formula	system	functional	remark	ideal tensile strength (maximum normal stress) [GPa]
a perfect crystal of fcc Cu	pulled normal to (11-1) at 0 K with the lateral lattice held and no shear, in its smallest cell, which allows no slip	PBEsol	not checked against measurements	25.9